Calculated properties

Q: What does r2SCAN give for LiAgCr₂O₄ (P6₃/mmc)?
A: The calculated lowest unoccupied minus highest occupied band energy on the Brillouin-zone sampling grid (can exceed the band gap, 0 if smaller than 0.1 eV) is 1.83 eV.

Q: What does PBE give for Ag4VO4 (I-4) (-0.5% biaxial strain in the (100) plane) (remark: doubtful)?
A: The electronic density of states near the Fermi level (within about 0.2 eV) is 0.198 states/eV per atom.

Q: What does PBE give for SrSnSe₂ (Fd-3m)?
A: The hole effective mass (harmonic mean over directions) is 0.670 m_0 and the energy relative to the R-3m ordering is -0.050 meV per atom.

Task: estimate the HSE06@PBE result for Ga₄Al₂P₃Sb₃ (P-4m2) (+2.4% strain applied along the [110] axis).
Answer: calculated minimum direct band gap 0.774 eV